r²SCAN+rVV10 gives C₆H₁₆N₆NiS₂ (space group P-1) an enthalpy of formation of -0.10 eV/atom.
DFT-r2SCAN predicts that Na₂UTi₂S₆ (space group C2/m) has an enthalpy of formation of -1.64 eV/atom.
r²SCAN+rVV10 gives La₆PdSb₂ (space group P-62m) an enthalpy of formation of -0.88 eV/atom.
DFT-r2SCAN predicts that K₂AgCr₂O₈·2H₂O (space group P-1) has an enthalpy of formation of -1.52 eV/atom.
DFT-r2SCAN gives Au7GaAl2 (space group C2/c) an enthalpy of formation of -0.19 eV/atom.
DFT-r2SCAN gives SrLaPt₂P₂ (space group P6₃/mmc) an enthalpy of formation of -1.41 eV/atom.
DFT-r2SCAN gives NiPt₃ (space group Pmmm) an enthalpy of formation of -0.05 eV/atom.
DFT-r2SCAN gives SrPdCr₂O₈ (space group P-3) an enthalpy of formation of -1.88 eV/atom.
r²SCAN+rVV10 gives Cs₄Cu₂BiAs (space group Amm2) an enthalpy of formation of -0.40 eV/atom.
r²SCAN+U predicts that W4MoO12 (space group P1) has an enthalpy of formation of -2.02 eV/atom.
DFT-r2SCAN predicts that TiCoZn (space group P4mm) has an enthalpy of formation of -0.26 eV/atom.
DFT-r2SCAN gives Y₂ZrCo₂ (space group P4/mbm) an enthalpy of formation of -0.02 eV/atom.